DFT results

At the HSE06 + spin-orbit coupling level, hole-type charge carriers in MgSr2Sb2 (space group Cmc2_1, orthorhombic) shows a 600 K Seebeck coefficient when doped to 1e+18 carriers per cubic centimeter of 554 uV/K, a 600 K Seebeck coefficient when doped to 1e+19 carriers per cubic centimeter of 357 uV/K, a 600 K Seebeck coefficient when doped to 1e+20 carriers per cubic centimeter of 176 uV/K and a 600 K Seebeck coefficient when doped to 1e+21 carriers per cubic centimeter of 49 uV/K.

According to HSE06 + spin-orbit coupling, conduction electrons in Ag5AsO4F2 (space group Amm2, orthorhombic) has a 600 K Seebeck coefficient when doped to 1e+18 carriers per cubic centimeter of -454 uV/K, a 600 K Seebeck coefficient when doped to 1e+19 carriers per cubic centimeter of -260 uV/K and a 600 K Seebeck coefficient when doped to 1e+20 carriers per cubic centimeter of -98 uV/K.

According to HSE06 + spin-orbit coupling, electrons in SrCaZnAsP (space group Cmc21) has a 600 K Seebeck coefficient when doped to 1e+18 carriers per cubic centimeter of -487 uV/K, a 600 K Seebeck coefficient when doped to 1e+19 carriers per cubic centimeter of -292 uV/K and a 600 K Seebeck coefficient when doped to 1e+20 carriers per cubic centimeter of -124 uV/K.

At the HSE06 + spin-orbit coupling level, conduction electrons in ScSiSe3 (space group R-3, rhombohedral) shows a 600 K Seebeck coefficient when doped to 1e+18 carriers per cubic centimeter of -680 uV/K, a 600 K Seebeck coefficient when doped to 1e+19 carriers per cubic centimeter of -482 uV/K, a 600 K Seebeck coefficient when doped to 1e+20 carriers per cubic centimeter of -284 uV/K and a 600 K Seebeck coefficient when doped to 1e+21 carriers per cubic centimeter of -104 uV/K.

At the r²SCAN + spin-orbit coupling level, electrons in Ag2CdSiSe2S2 (space group Fmm2) shows a 600 K Seebeck coefficient when doped to 1e+18 carriers per cubic centimeter of -361 uV/K, a 600 K Seebeck coefficient when doped to 1e+19 carriers per cubic centimeter of -177 uV/K and a 600 K Seebeck coefficient when doped to 1e+20 carriers per cubic centimeter of -57 uV/K.

At the r²SCAN + spin-orbit coupling level, conduction electrons in chalcopyrite-type LiPN2 shows a 600 K Seebeck coefficient when doped to 1e+18 carriers per cubic centimeter of -480 uV/K, a 600 K Seebeck coefficient when doped to 1e+19 carriers per cubic centimeter of -285 uV/K and a 600 K Seebeck coefficient when doped to 1e+20 carriers per cubic centimeter of -114 uV/K.

According to HSE06 + spin-orbit coupling, conduction electrons in N-niobium(V) oxide has a 600 K Seebeck coefficient when doped to 1e+18 carriers per cubic centimeter of -540 uV/K, a 600 K Seebeck coefficient when doped to 1e+19 carriers per cubic centimeter of -343 uV/K, a 600 K Seebeck coefficient when doped to 1e+20 carriers per cubic centimeter of -155 uV/K and a 600 K Seebeck coefficient when doped to 1e+21 carriers per cubic centimeter of -28 uV/K.

At the r²SCAN + spin-orbit coupling level, hole-type charge carriers in dysprosium oxytelluride (space group I4/mmm, tetragonal) shows a 600 K Seebeck coefficient when doped to 1e+18 carriers per cubic centimeter of 697 uV/K, a 600 K Seebeck coefficient when doped to 1e+19 carriers per cubic centimeter of 499 uV/K, a 600 K Seebeck coefficient when doped to 1e+20 carriers per cubic centimeter of 301 uV/K and a 600 K Seebeck coefficient when doped to 1e+21 carriers per cubic centimeter of 118 uV/K.

According to r²SCAN + spin-orbit coupling, conduction electrons in CaSi2O5 (space group P-1, triclinic) has a 600 K Seebeck coefficient when doped to 1e+18 carriers per cubic centimeter of -486 uV/K, a 600 K Seebeck coefficient when doped to 1e+19 carriers per cubic centimeter of -291 uV/K and a 600 K Seebeck coefficient when doped to 1e+20 carriers per cubic centimeter of -119 uV/K.

At the HSE06 + spin-orbit coupling level, electrons in Sr2Nb2O7 (space group Cmc21) shows a 600 K Seebeck coefficient when doped to 1e+18 carriers per cubic centimeter of -634 uV/K, a 600 K Seebeck coefficient when doped to 1e+19 carriers per cubic centimeter of -436 uV/K, a 600 K Seebeck coefficient when doped to 1e+20 carriers per cubic centimeter of -245 uV/K and a 600 K Seebeck coefficient when doped to 1e+21 carriers per cubic centimeter of -105 uV/K.

According to HSE06 + spin-orbit coupling, electrons in BaNiC2 (space group Amm2) has a 600 K Seebeck coefficient when doped to 1e+18 carriers per cubic centimeter of -711 uV/K, a 600 K Seebeck coefficient when doped to 1e+19 carriers per cubic centimeter of -531 uV/K, a 600 K Seebeck coefficient when doped to 1e+20 carriers per cubic centimeter of -334 uV/K and a 600 K Seebeck coefficient when doped to 1e+21 carriers per cubic centimeter of -147 uV/K.

According to r²SCAN + spin-orbit coupling, conduction electrons in SnCdYb (space group P-62m, hexagonal) (remark: The undoped crystal's own electrons and holes change the coefficient by 10 μV/K or more up to 10²⁰ per cm³ at 300 K, up to 10²¹ at 600 K and up to 10²¹ at 900 K, and the second set's often at heavier doping and lower temperature too. Those values hang on the overlap, and on giving electrons and holes the same relaxation time. r2SCAN can close a real gap) has a 600 K Seebeck coefficient when doped to 1e+18 carriers per cubic centimeter of -126 uV/K, a 600 K Seebeck coefficient when doped to 1e+19 carriers per cubic centimeter of -126 uV/K, a 600 K Seebeck coefficient when doped to 1e+20 carriers per cubic centimeter of -124 uV/K and a 600 K Seebeck coefficient when doped to 1e+21 carriers per cubic centimeter of -102 uV/K.